First-principles data

According to r2SCAN+D4, a (100)-oriented film of In2NP (≈8-Å-thick layer with the outermost P substituted by As, indices in the ordered crystal's lattice basis) has an electron affinity χ of 4.24 eV.
At the GGA-PBE level, the neutral point defect V_N in InGaNAs [R3m, No. 160] (28-site supercell) shows a max. displacement of host atoms of 0.553 Å.
At the GGA-PBEsol level, the point defect Pb_In (next to 1 P and 3 Sb) in In2PSb [R3m, No. 160] (1/14 substitution) (remark: doubtful) shows a density of states within about 0.4 eV of the Fermi energy of 0.138 states/eV per atom.
At the rev-vdW-DF2 level, a freestanding sheet of GeSb2Se2Te2 [R3m, No. 160] (1 monolayer) (remark: doubtful) shows a cleavage energy Ecl of 0.37 J/m^2.
At the WC level, a sheet of Sn4SeS7 (remark: doubtful: it includes the strain energy of another functional's geometry) shows a mixing enthalpy ΔH_mix with respect to SnS2 and SnSe2 in the same 2D structure of 2.581 meV per atom.
According to PET-OMat-S (machine-learned potential), the neutral point defect V_S (site 3 of 4) in W3S4Se2 [Cm, No. 8] (27-atom simulation cell, with respect to the elemental phases) (remark: doubtful: it includes the strain energy of another functional's geometry) has an E_form of 3.09 eV.
At the GGA-PBEsol level, a neutral Si vacancy (site 1 of 2) in kyanite (Al2SiO5) [P-1] (32-atom cell) shows a total magnetic moment per cell of 4 μ_B and a largest local magnetic moment (spin contribution) of 0.735 μ_B.
According to r²SCAN, Pd2Ni5IrSi8 [Cm, No. 8] has a heat of formation of -0.51 eV atom⁻¹.